First-principles data

free-standing HfO2 slab (parent phase: tetragonal P42/nmc, orientation: (101), cation layers: 6), indexed on a 3.6 × 3.6 × 5.2 Å cell, bare, doped with 1 Nb for Hf and 1 N for O per 45 Å² cell, dopants in the middle layers
functional: PBEsol on r2SCAN+rVV10 geometries
remark: not checked against measurements; the doped film is only metastable
solution energy (taking up monoclinic NbON and giving off monoclinic HfO2): 0.585 eV per Nb
magnitude of the change on doping in the vacuum-level step: 0.03 eV